Simulation summary

According to HISS, interstitial Rh in monoclinic hafnium dioxide (net spin moment: 1 μB for charge +2, 0 μB for charge +1) has a mass-weighted atomic displacement between the relaxed +2 and +1 charge states of 2.41 amu^½ Å and a largest atom displacement on changing charge state, +2/+1 of 0.16 angstrom.